Simulation summary

When the reaction Ti(NMe2)4 → C8H23N4Ti* + H* (by C-H scission; Ti(NMe2)4 = tetrakis(dimethylamido)titanium) on W(110) (clean surface) (A = 1.13 nm², P = 10 Pa) is calculated with transition-state theory on optB88-vdW//r2SCAN+rVV10 (remark: r2SCAN+rVV10 missed its lab check on sticking probabilities), the Arrhenius activation energy referenced to the adsorbed state at 250 °C is 0.30 eV, the base-10 logarithm of the unimolecular rate constant from the adsorbed state in s⁻¹ at 250 °C is 10.2, the log10(k$_{rev}$/s⁻¹) at 250 °C is 2.0 and the base-10 logarithm of the reactive sticking coefficient, 250 °C is 0.0.

When the reaction O-H* + Ru(EtCp)2 → O-Ru(EtCp)* + EtCpH (Ru(EtCp)2 = bis(ethylcyclopentadienyl)ruthenium) at a full inhibitor layer of trimethoxy(propyl)silane (bound by Si(nPr)(OMe)3 + H* → SiC5H13O2* + CH4O; 2.3 per nm²), less one molecule per cell, on hydroxylated m-ZrO$_2$($\bar{1}$11) with 4.5 × 10¹⁴ bridging OH/cm² (A = 1.33 nm², P = 10 Pa) is calculated with transition-state theory on optB88-vdW//r2SCAN+rVV10 (remark: not checked against measurements; with estimated vibrations), the Arrhenius activation energy referenced to the adsorbed state at 250 °C is 2.88 eV, the base-10 logarithm of the unimolecular rate constant from the adsorbed state in s⁻¹ at 250 °C is -15.3, the log10(k$_{rev}$/s⁻¹) at 250 °C is 8.2 and the base-10 logarithm of the reactive sticking coefficient, 250 °C is -20.7.

When the reaction O-H* + SiH3(NiPr2) → O-SiH3* + HNiPr2 (SiH3(NiPr2) = (diisopropylamino)silane) on methyl-terminated amorphous SiO$_2$ with residual OH (2.8 Si-CH$_3$ and 1.4 OH per nm²), a model of SiOCH (A = 1.45 nm², P = 10 Pa) is calculated with transition-state theory on HSE06-D3(BJ)//r2SCAN+rVV10 (remark: r2SCAN+rVV10 missed its lab check on sticking probabilities; one patch of a glass that a learned potential made; the slab may have a lower form), the Arrhenius activation energy referenced to the adsorbed state at 250 °C is 0.36 eV, the base-10 logarithm of the unimolecular rate constant from the adsorbed state in s⁻¹ at 250 °C is 8.3, the log10(k$_{rev}$/s⁻¹) at 250 °C is 3.5 and the base-10 logarithm of the reactive sticking coefficient, 250 °C is -3.7.

When the reaction O-H* + Ru(tmm)(CO)3 → O-Ru(CO)3(tmm·H)* (Ru(tmm)(CO)3 = tricarbonyl(trimethylenemethane)ruthenium) at a full inhibitor layer of trimethoxy(propyl)silane (bound by Si(nPr)(OMe)3 + H* → SiC5H13O2* + CH4O; 2.0 per nm²), less one molecule per cell, on amorphous TiO2 with 4.1 OH per nm² (1.46 nm² cell, gas at 10 Pa) is calculated with transition-state theory on rev-vdW-DF2//r2SCAN+rVV10 (remark: not checked against measurements; one patch of a glass that a learned potential made; with estimated vibrations), the Arrhenius activation energy referenced to the adsorbed state at 250 °C is 1.18 eV, the base-10 logarithm of the unimolecular rate constant from the adsorbed state in s⁻¹ at 250 °C is 1.1, the log10(k$_{rev}$/s⁻¹) at 250 °C is 2.5 and the base-10 logarithm of the per-site forward rate in s⁻¹ at 250 °C, assuming no reverse reaction is -6.8.

When the reaction O-H* + HfCp2Me2 → O-Hf(C5H5)2Me* + CH4 (HfCp2Me2 = bis(cyclopentadienyl)dimethylhafnium) on amorphous HfO$_2$ surface with an OH density of 6.7 nm⁻² (A = 1.19 nm², P = 10 Pa) is calculated with transition-state theory on ωB97M-V//r2SCAN+rVV10 (remark: r2SCAN+rVV10 missed its lab check on sticking probabilities; one patch of a glass that a learned potential made), the Arrhenius activation energy referenced to the adsorbed state at 250 °C is 0.91 eV, the base-10 logarithm of the unimolecular rate constant from the adsorbed state in s⁻¹ at 250 °C is 2.5, the log10(k$_{rev}$/s⁻¹) at 250 °C is -11.9 and the base-10 logarithm of the reactive sticking coefficient, 250 °C is -3.7.

We ran transition-state theory on optB88-vdW//r2SCAN+rVV10 on the reaction N-H* + Hf(OiPr)4 → N-Hf(OiPr)3* + iPrOH (Hf(OiPr)4 = tetraisopropoxohafnium) on a-Si$_3$N$_4$ surface bearing 4.3 NH$_2$ groups and 4.3 NH groups per nm² (A = 2.33 nm², P = 10 Pa) (remark: r2SCAN+rVV10 missed its lab check on sticking probabilities; its edge-sharing tetrahedra may be unusually reactive; one patch of a glass that a learned potential made; the slab has a lower form) and found that its Arrhenius activation energy referenced to the adsorbed state at 250 °C is 0.79 eV, its base-10 logarithm of the unimolecular rate constant from the adsorbed state in s⁻¹ at 250 °C is 5.8, its log10(k$_{rev}$/s⁻¹) at 250 °C is 12.6 and its base-10 logarithm of the reactive sticking coefficient, 250 °C is 0.0.

We ran transition-state theory on optB88-vdW//r2SCAN+rVV10 on the reaction BuCCH → C6H9* + H* (by C-H scission; BuCCH = 1-hexyne) on Ru(0001) (clean surface) (A = 1.01 nm², P = 10 Pa) (remark: r2SCAN+rVV10 missed its lab check on sticking probabilities) and found that its Arrhenius activation energy referenced to the adsorbed state at 250 °C is 0.59 eV, its base-10 logarithm of the unimolecular rate constant from the adsorbed state in s⁻¹ at 250 °C is 7.6, its log10(k$_{rev}$/s⁻¹) at 250 °C is 6.5 and its base-10 logarithm of the reactive sticking coefficient, 250 °C is 0.0.

When the reaction O-H* + MoO2Cl2 → O-MoO2Cl* + HCl at a full inhibitor layer of pyrrole (bound by pyrrole + OH* → C4H4N* + H2O; 2.7 per nm²) on amorphous Al2O3 with 7.2 OH per nm² (1.11 nm² cell, gas at 10 Pa) is calculated with transition-state theory on rev-vdW-DF2//r2SCAN+rVV10 (remark: not checked against measurements; one patch of a glass that a learned potential made; the slab has a lower form; with estimated vibrations), the Arrhenius activation energy referenced to the adsorbed state at 400 °C is 1.20 eV, the base-10 logarithm of the unimolecular rate constant from the adsorbed state in s⁻¹ at 400 °C is 4.3, the log10(k$_{rev}$/s⁻¹) at 400 °C is 10.0 and the base-10 logarithm of the reactive sticking coefficient, 400 °C is -6.2.